Simulation summary

| Formula | Symmetry | System | Method | Result |
|---|---|---|---|---|
| AlCuTe2 | I-42d | - | HSE06 | average volume per atom 27.7 Å³ per atom |
| Al10Cu2MoW3 | P4/mmm | - | EAM (force field) | lowest ω_opt(Γ) (< 0 if imaginary) -28.15 1/cm |
| PdCo2RhO6 | R3 | R3 order with 75% unlike pairs | PBEsol | density of states within about 0.4 eV of the Fermi energy 0.474 states/eV per atom; near-EF spin polarization 15.73 %; largest atomic spin magnetic moment 0.378 μB; E_rel (reference: R3 ordering, 100% unlike pairs) 0.175 meV per atom |
| inverse spinel TiMg2O4 | Imma | biaxially strained by +3% in the (001) plane, cell otherwise fixed | PBEsol | me* 1.61 m_e |